At the RPBE on r2SCAN geometries level, the recoil ejection of HfF from the surface of amorphous HfO₂ with 6.7 OH per 100 Å², then with 6.7 OH per 100 Å² replaced by F (outward-normal kick to the whole HfF group, 2 Hf-O and 3 Hf-F bonds to the surface, Hf 1.90 Å below the highest atom, 1.19 nm² cell, 0 K) (remark: not checked against measurements; a learned potential made the glass) shows an unrelaxed removal energy of neutral HfF (all atoms fixed) of 17.78 eV.